beta-silicon nitride, v_Si-Ge_Si associate, in its lowest form at each charge
functional: DD-r²SCAN
remark: not checked against measurements
lowest principal value of the defect elastic dipole, q = -2, Fermi energy at the valence-band maximum (expansion positive): -5.9 eV
intermediate principal component of the defect elastic dipole in charge state -2, Fermi energy at the valence-band maximum, positive for a defect that expands the host: 7.0 eV
maximum eigenvalue of the elastic dipole tensor P_ij for q = -2 and E_F = E_VBM (positive = expansive): 11.1 eV

HfO2 [Pca21], interstitial Cu
functional: r²SCAN
nearest-neighbour Cu–O distance, charge state +3: 1.81 Å
nearest-neighbour Cu–O distance, charge state +2: 1.85 Å
nearest-neighbour Cu–O distance, charge state -1: 2.01 Å

GaN [P63mc], wurtzite structure, in shear on (11-20) along [0001], other stresses relaxed
functional: GGA-PBEsol
remark: not checked against measurements; in r2SCAN an instability sets in before the peak
engineering shear strain γ_m corresponding to the stress maximum: 35 %

O vacancy in amorphous In–Ga–Zn–O with a cation ratio In:Ga:Zn of 1:4:1, 174-atom sample no. 6
functional: DD-PBE0 + transition-state theory with r²SCAN prefactors
remark: a learned potential made the glass; not checked against measurements; the highest saddle's energy is only estimated
log10(D [cm²/s]) (q = +2, T = 100 °C): -24.9
log10(D [cm²/s]) (q = +2, T = 200 °C): -20.0
log10(D [cm²/s]) (q = +2, T = 300 °C): -16.8
log10(D [cm²/s]) (q = +2, T = 400 °C): -14.5

the gas-phase dissociative ionization e⁻ + SeO2Cl → SeOCl⁺ + O + 2 e⁻
functional: PBE0-D3(BJ)//ωB97X-D3(BJ)
remark: not checked against measurements
minimum energy thermochemically required for the reaction at 0 K: 12.02 eV

polar orthorhombic (Pca21) HfO2 with Mg on 6.25% of the cation sites and compensating vacancies on 3.12% of the O sites, (001) film at +2% biaxial strain, one quasi-random Hf30Mg2O62 cell, single domain, axis 1 the long one and 3 along the polarization as counted from fluorite
functional: r²SCAN+rVV10
remark: not checked against measurements
33 component of the piezoelectric stress tensor e: -1.40 C m⁻²
31 component of the piezoelectric stress tensor e: -2.01 C m⁻²
32 component of the piezoelectric stress tensor e: -1.33 C m⁻²
15 component of the piezoelectric stress tensor e: -0.31 C m⁻²
24 component of the piezoelectric stress tensor e: 0.45 C m⁻²

gaseous CH3NC(CH3)NCH2, 10 Pa in 100 Pa of N2
functional: unimolecular rate theory on CCSD(T)//PBE0-D3(BJ)
remark: the same calculation in ωB97M-V missed its lab check on main-group rates; faster routes may be missing
log10 of an upper bound on the total one-step unimolecular decomposition rate in s⁻¹ at 100 °C: -24.1
log10 of an upper bound on the total one-step unimolecular decomposition rate in s⁻¹ at 200 °C: -14.9
log10 of an upper bound on the total one-step unimolecular decomposition rate in s⁻¹ at 300 °C: -8.9
log10 of an upper bound on the total one-step unimolecular decomposition rate in s⁻¹ at 400 °C: -4.7
temperature for an upper-limit total one-step unimolecular decomposition rate of 0.01 s⁻¹: 485 °C

ligand-exchange pathway from RuCl4 + BH3 to RuHCl3 + BH2Cl in the gas phase
functional: transition-state theory with Eckart tunneling on r²SCAN-D4//ωB97X-D3(BJ)
remark: not checked against measurements; in ωB97M-V at 300 °C it's limited by collisions, so only an upper bound; a ground state's spin is unsure; overstated, as the saddle lies below the reactants
base-10 logarithm of the limiting high-pressure rate constant k_∞ in cm³ molecule⁻¹ s⁻¹ at 100 °C: -9.2
base-10 logarithm of the limiting high-pressure rate constant k_∞ in cm³ molecule⁻¹ s⁻¹ at 200 °C: -9.2
base-10 logarithm of the limiting high-pressure rate constant k_∞ in cm³ molecule⁻¹ s⁻¹ at 300 °C: -9.1
base-10 logarithm of the limiting high-pressure rate constant k_∞ in cm³ molecule⁻¹ s⁻¹ at 400 °C: -9.1

reaction Pt(CH3C(O)CHC(CH2)O)(acac)* → Pt(acac)* + CH3C(O)CHC(CH2)O* on Si-terminated PtSi(011) (axes b < a < c), acac: acetylacetonate
functional: optB88-vdW//rev-vdW-DF2
remark: the same calculation in rev-vdW-DF2 missed its lab check; the barrier may be far too high, as the path may not begin at the reactant's lowest pose
intrinsic activation energy of the surface step, from the adsorbed reactant: 0.48 eV

OH-terminated α-cristobalite SiO2(101) bearing 4.9 single Si–OH groups per square nanometer, surface O atom (bonded to Si, and to Hf of the adsorbate; 0.4 Å below the adsorbate-free surface's top heavy atom) beside the adsorbed product of the step O-Hf(C5H5)(NMe2)2* + iPrOH → O-Hf(C5H5)(NMe2)(OiPr)* + HNMe2 (earlier: HfCp(NMe2)3 binds at O-H and loses NMe2 as HNMe2), coverage 0.61 per nm²
functional: r²SCAN+rVV10
remark: the product may have lower forms
O-Si bond distance: 1.59 Å
O(surface)-Hf(adsorbate) bond distance: 1.96 Å

SiMe4 adsorbed on hydroxylated bixbyite Y2O3(111), with 3.1 bridging OH per nm², coverage 0.52 per nm², intact
functional: r²SCAN+rVV10
net Bader charge of the adsorbate: -0.04 e
VL shift upon adsorption: -0.04 eV

Si(100)-(2×1), with one H on each dimer atom, etch step (*O)2(*SiH)SiH + H2O2(g) → (*O)2SiH(OH) + *SiH(OH) (H2O2 breaking the Si-Si dimer bond; O inserted in two of its back bonds), 1.18 nm² cell
functional: r²SCAN+rVV10
remark: this method missed its lab check on barriers; a lower path may exist; its electronic state is in doubt
forward activation barrier starting from the adsorbed reactant: 1.08 eV
transition-state energy relative to the separated reactants: 0.72 eV
backward reaction barrier: 6.76 eV
overall barrier height, max(E_j − E_i) for state j after state i: 1.08 eV